pyrochlore Lu2V2O7, double counting: following, kelvin: 600; r²SCAN+DMFT at 600 K, paramagnetic; largest long-lived local moment along one axis in paramagnetic DMFT: 0.98 μ_B